DFT results

PBEsol gives a neutral vacant O site (site 3 of 3) in ZrY2MgO6 in P2_1/c, #14 (40 atoms per supercell) a calculated maximum bandgap in the neighbourhood of the Fermi energy of 3.087 eV and a calculated E_gap (HOMO-LUMO) of 1.220 eV.